DFT results

| formula | symmetry | system | method | remark | result |
|---|---|---|---|---|---|
| epsilon-Fe5Al8 | - | point defect Sn_{Fe} (12-fold site), 1 out of 10 | PBEsol+DMFT | - | largest lasting magnetic moment of any d shell in the paramagnetic regime 1.278 Bohr magnetons; largest instantaneous d-electron local moment 1.994 Bohr magnetons |
| Co4 P2 Zr1 | P4_2/mnm, tetragonal | (001) surface plane, 7.0 Å thick film | PBEsol+DMFT | - | largest lasting magnetic moment of any d shell in the paramagnetic regime 0.615 Bohr magnetons; largest instantaneous d-electron local moment 1.517 Bohr magnetons; quasiparticle mass enhancement 1.786 |
| Mg1 Ni1 | P6_3/mmc, hexagonal | - | PBEsol+DMFT | - | largest lasting magnetic moment of any d shell in the paramagnetic regime 0.101 Bohr magnetons; largest instantaneous d-electron local moment 0.918 Bohr magnetons; quasiparticle mass enhancement 1.371 |
| Co1 Mg1 O3 | R-3, rhombohedral | (0001) surface plane, 18.0 Å thick film | PBEsol+DMFT | - | largest lasting magnetic moment of any d shell in the paramagnetic regime 1.002 Bohr magnetons; largest instantaneous d-electron local moment 1.557 Bohr magnetons |
| Cr2 Pt4 Rh3 | C2/m, monoclinic | - | PBEsol+DMFT | not the ground state | largest lasting magnetic moment of any d shell in the paramagnetic regime 2.727 Bohr magnetons; largest instantaneous d-electron local moment 3.246 Bohr magnetons |
| Ba1 Pd5 | P6/mmm, hexagonal | point defect Cd_{Pd} (6-fold site), 1 out of 30 | PBEsol+DMFT | - | largest lasting magnetic moment of any d shell in the paramagnetic regime 0.075 Bohr magnetons; largest instantaneous d-electron local moment 0.613 Bohr magnetons |
| Co1 Ir2 Nb1 | P4/mmm, tetragonal | point defect Fe_{Co}, 1 out of 8 | PBEsol+DMFT | - | largest lasting magnetic moment of any d shell in the paramagnetic regime 0.718 Bohr magnetons; largest instantaneous d-electron local moment 1.903 Bohr magnetons |
| MgCoAs | Pnma | - | PBEsol+DMFT | - | largest lasting magnetic moment of any d shell in the paramagnetic regime 0.232 Bohr magnetons; largest instantaneous d-electron local moment 1.369 Bohr magnetons; quasiparticle mass enhancement 1.415 |